| Formula | Space group | Case | Theory | Remark | Surface formation energy [J m-2] |
|---|---|---|---|---|---|
| (100)-oriented LiNaTe surface | P4/nmm, tetragonal | 13.4-Å-thick slab | PET-OMAD-S (machine-learned potential) | - | 0.41 |
| RbAgO2 | Cmcm | (100) surface, 11.6 Å film | DFT-r2SCAN | - | 0.23 |
| (100)-oriented AsGa3NSb surface | Imm2, orthorhombic | 5.6-Å-thick slab | DFT-r2SCAN | - | 0.57 |
| (001)-oriented SnSr2 surface | Pnma, orthorhombic | 20.0-Å-thick slab | SOGGA | doubtful: it includes the strain energy of another functional's geometry | 0.59 |
| Fe4Pd4Ni | I4/mmm | (001) surface, 5.4 Å film | HISS | doubtful: it includes the strain energy of another functional's geometry | 1.42 |
| (001)-oriented Ge3Y2 surface | Immm, orthorhombic | 12.5-Å-thick slab | optB88-vdW | doubtful: it includes the strain energy of another functional's geometry | 1.90 |
| (010)-oriented CuTeY2 surface | Cmcm, orthorhombic | 11.2-Å-thick slab | WC | doubtful: it includes the strain energy of another functional's geometry | 0.37 |
| (11-20)-oriented As2Mg2Sr surface | P-3m1, trigonal | 17.6-Å-thick slab | DFT-HSE06 | - | 0.83 |
| (010)-oriented Au3Mg2Y3Zn surface | Amm2, orthorhombic | 6.5-Å-thick slab | DFT-HSE06 | doubtful: it includes the strain energy of another functional's geometry | 1.31 |
| (100)-oriented Ag2RaSe4Si surface | I222, orthorhombic | 10.3-Å-thick slab | DFT-PBEsol | doubtful: the cells may differ in a second way, such as a distortion that only some of them made, so their differences needn't come from the stated change | 0.34 |
| (110)-oriented Ge2Ir surface | Fm-3m, cubic | 4.2-Å-thick slab | DFT-r2SCAN | - | 1.08 |
| (110)-oriented AsRhS surface | P213, cubic | 4.1-Å-thick slab | DFT-PBEsol | - | 1.61 |
| (010)-oriented C5Nb2Ta3 surface | Immm, orthorhombic | 4.4-Å-thick slab | DFT-r2SCAN | - | 1.78 |
| Ba5Sb4 | Cmce | (001) surface, 4.5 Å film | PET-OMat-S+D3(BJ) (machine-learned potential) | - | 0.54 |
| (10-10)-oriented Al3Ir2RhZr3 surface | P-62m, hexagonal | 6.1-Å-thick slab | DFT-HSE06 | doubtful: it includes the strain energy of another functional's geometry | 2.20 |
| (10-10)-oriented CaSn2Te3 surface | P-3m1, trigonal | 3.9-Å-thick slab | MACE-MPA-0 (machine-learned potential) | - | 0.31 |
| (010)-oriented CuF4Na2 surface | P21/c, monoclinic | 9.2-Å-thick slab | DFT-r2SCAN | - | 0.57 |
| Ti4FeNi | P4/mmm | (101) surface, 11.3 Å film | r²SCAN+rVV10 | - | 2.72 |
| (100)-oriented B2NP surface | Pmn21, orthorhombic | 4.3-Å-thick slab | HISS | doubtful: it includes the strain energy of another functional's geometry | 0.88 |
| (101)-oriented CaLa2Pd2 surface | P4/mbm, tetragonal | 12.7-Å-thick slab | DFT-r2SCAN | - | 0.98 |
| (010)-oriented Cu7Pt3 surface | C2/m, monoclinic | 3.7-Å-thick slab | MEAM (force field) | - | 1.53 |
| CdHgZn3Te5 | R3m | (11-20) surface, 8.8 Å film | DFT-PBEsol | - | 0.25 |
| (11-20)-oriented MnO6SrTe surface | P312, trigonal | 5.1-Å-thick slab | DFT-PBEsol | - | 1.10 |
| (10-10)-oriented CuInPd2Sc4 surface | R-3m, rhombohedral | 6.8-Å-thick slab | DFT-r2SCAN | - | 1.40 |